DFT results

| Formula | Space group | Method | Result |
|---|---|---|---|
| AlNi6Nb | P4/mmm | DFT-r2SCAN | interband ε2 (0.5 eV) 7.4; interband ε2 (0.75 eV) 33; interband ε2 (1 eV) 73; interband ε2 (1.25 eV) 58; interband ε2 (1.5 eV) 50; interband ε2 (2 eV) 34 |
| Cu3K2RbSb2 | R-3m | r2SCAN+rVV10 | formation energy -0.28 eV/atom |